## Sn3GeO8 (space group Immm), (010) surface plane
DFT (r2SCAN) results
surface energy: 1.23 J/m2

## Zr4HfO (space group C2/c)
DFT (r2SCAN) results
coherence length without defects in r2SCAN: 498 nm
London penetration depth without defects in r2SCAN: 109 nm
product of λ and the phonons' mean square energy in r2SCAN: 161 meV²
logarithmic mean energy of the phonons that couple in r2SCAN: 14.8 meV

## Sr3P14 (space group P21/c)
DFT (r2SCAN) results
energy of formation: -0.57 eV/atom

## Lu4Al2O9 (space group P21/c)
DFT (r2SCAN) results
volume: 12.9 Å³/atom

## CaSeO4 (space group I41/a)
G₀W₀@r2SCAN, before the exciton results
calculated band gap by G0W0, before the exciton: 7.31 eV

## Ga4Sb2S9 (space group P-3c1)
hybrid DFT (HSE06) results
net moment: 0.00 μB/atom

## Be3Mn (space group P4/mmm), (111) surface plane
DFT (r2SCAN) results
surface energy: 2.51 J/m2

## In4Co2Tc (space group P4/mmm)
r2SCAN+DMFT at 600 K with a fixed double counting results
remark: with mostly assumed scattering
paramagnet's electronic thermal conductivity at 600 K by DMFT: 22.8 W/(m K)

## Mg4ZnIn3 (space group P4/mmm)
r2SCAN+rVV10 results
volume: 21.1 Å³/atom

## InLuO3 (space group P63cm)
PBE0 results
energy of formation: -2.65 eV/atom

## Sc5Zr3N8 (space group R-3m)
phonons alone in PBEsol, at 300 K results
mean free path of electrons at 300 K: 12.2 nm

## Al2ZnHf (space group P4/mmm), (100) surface plane
DFT (r2SCAN) results
surface energy: 1.82 J/m2

## RhFe3 (space group Fm-3m)
DFT (r2SCAN) results
largest atomic moment: 3.12 μB
magnetisation: 2.22 T
size of the spin polarisation at Fermi level: 36 %
lead of parallel spins over the best other order: 231 meV per magnetic atom
expt.: Fe0.75Rh0.25 (alloy): saturation moment per atom = 2.39 μB (0 K)

## Zr5Hf3N8 (space group R-3m)
DFT (r2SCAN) results
shear modulus: 161 GPa
Young's modulus: 403 GPa

## ZrScAs2 (space group I41/amd)
DFT (r2SCAN) results
resistivity at 300 K of a square wire 8 nm wide in r2SCAN, with any correction for spin-orbit coupling: 32.5 μΩ cm
Drude lifetime of the electrons at 300 K in r2SCAN, with any correction for spin-orbit coupling: 8.6 fs
phonon-limited resistivity at 77 K by Ziman's formula in r2SCAN, with any correction for spin-orbit coupling: 3.87 μΩ cm
plasma energy in r2SCAN, with any correction for spin-orbit coupling: 4.54 eV
rise of the phonon-limited resistivity with temperature at 300 K: 0.368 % per K
ratio of the highest to the lowest resistivity by direction in r2SCAN, with any correction for spin-orbit coupling: 1.82

## β-AlAgO2
hybrid DFT (HSE06) results
lattice thermal conductivity along a at 300 K by the Boltzmann equation in HSE06: 1.97 W/(m K)
lattice thermal conductivity along b at 300 K by the Boltzmann equation in HSE06: 2.35 W/(m K)
lattice thermal conductivity along c at 300 K by the Boltzmann equation in HSE06: 2.27 W/(m K)
free path beyond which half of the heat is carried at 300 K by the Boltzmann equation in HSE06: 21.0 nm
mean lattice thermal conductivity with one isotope of each element at 300 K by the Boltzmann equation in HSE06: 2.20 W/(m K)
share of the heat-carrying phonons' scattering that is by four-phonon collisions at 300 K by the Boltzmann equation in HSE06: 27.7 %

## MgZrF6 (space group Fm-3m)
hybrid DFT (HSE06) results
calculated band gap: 9.14 eV

## SrSi6 (space group Cmcm)
DFT (r2SCAN) results
shear modulus: 55 GPa
Young's modulus: 135 GPa

## BiIrS (space group P213)
AMSET without the carriers' screening of phonons (r2SCAN's bands fitted to HSE06's, with spin-orbit coupling) results
mobility of electrons at 600 K by AMSET: 39 cm²/(V s)
peak power factor with electrons at 600 K by AMSET: 76.9 μW/(cm K²)
Seebeck coefficient with 10¹⁹ electrons per cm³ at 600 K by AMSET: -488 μV/K
peak figure of merit with electrons at 600 K for an assumed lattice: 1.60
mobility of electrons at 600 K by AMSET along the second-best axis: 39 cm²/(V s)
rate at which polar phonons scatter electrons in the pure crystal at 600 K: 41.1 per ps

## α-MoMnO4
hybrid DFT (HSE06) results
calculated least direct gap: 3.36 eV

## Sr2TmNbO6 (space group Imm2), gap: G0W0, wavelength: 193, thickness: 500
an independent-particle absorption spectrum (r2SCAN, shifted to G0W0's gap) results
remark: 4f levels left out
calculated height of the onset of absorption above the band gap: 0.34 eV
refractive index at 193 nm: 2.82
birefringence at 193 nm: 0.110

## PbNd2Si2Se8 (space group C2/c)
r2SCAN+rVV10 results
bulk modulus: 41 GPa

## MgNi3Si2 (space group Imm2)
DFT-PBEsol results
energy of formation: -0.54 eV/atom

## CuY2Te (space group Cmcm)
r2SCAN+rVV10 results
shear modulus: 34 GPa
Young's modulus: 88 GPa

## Th2Hg (space group I4/mcm), (111) surface
r2SCAN+rVV10 results
surface energy: 1.35 J/m2

## Cd4HgS5 (space group I-4), temperature: 600, bands: hse06, doping: 21
Boltzmann transport at a constant relaxation time (r2SCAN's bands fitted to HSE06's, with spin-orbit coupling) results
peak power factor with holes at 600 K for 10 fs: 42.6 μW/(cm K²)
peak power factor with holes at 600 K for 10 fs along the best axis: 43.0 μW/(cm K²)
ratio of the best axis's peak power factor with holes at 600 K to the worst axis's at that doping: 1.0

## ZrHf3N (space group Cm)
r2SCAN+rVV10 results
density: 11.42 g/cm³
energy above competing phases: 41 meV/atom
cohesive energy: 7.00 eV/atom
states at Fermi level: 0.30 per eV per atom

## MgSiN2 (space group Pna21), temperature: 300
Boltzmann equation in PET-MAD, on a structure that the potential relaxed and DFT didn't results
mean lattice thermal conductivity at 300 K by the Boltzmann equation in a learned potential: 48.51 W/(m K)
lattice thermal conductivity in its best direction at 300 K by the Boltzmann equation in a learned potential: 49.62 W/(m K)
lattice thermal conductivity in its worst direction at 300 K by the Boltzmann equation in a learned potential: 46.47 W/(m K)
ratio of the best direction's lattice thermal conductivity to the worst's at 300 K by the Boltzmann equation in a learned potential: 1.07
mean lattice thermal conductivity with one isotope of each element at 300 K by the Boltzmann equation in a learned potential: 50.56 W/(m K)
mean width of the phonons, as a share of their frequency, at 300 K by the Boltzmann equation in a learned potential: 0.46 %

## cubic antiperovskite SnCa3O
HSE06 with spin-orbit coupling results
band gap by HSE06 with spin-orbit coupling: 0.24 eV
inversion energy by HSE06 (negative if inverted): 0.24 eV

## MoCu2O4 (space group Fddd)
r2SCAN+U results
strongest infrared line: 787 cm⁻¹
strength of the strongest infrared line: 1541 km/mol per formula unit
strength per volume of all the infrared lines: 35.85 km/mol per Å³
share of the strongest infrared line in the strength of all: 38 %
highest vibration at Γ, without the longitudinal shift: 892 cm⁻¹

## SnBeAg2Se4 (space group I-4)
r2SCAN+rVV10 results
density: 5.68 g/cm³
energy above competing phases: 15 meV/atom
cohesive energy: 3.50 eV/atom

## CdAlSbTe (space group R3m), temperature: 900, bands: hse06, doping: 20
r2SCAN's bands fitted to HSE06's (with spin-orbit coupling) results
band gap of the bands used, in HSE06 with spin-orbit coupling, negative for an overlap: 1.44 eV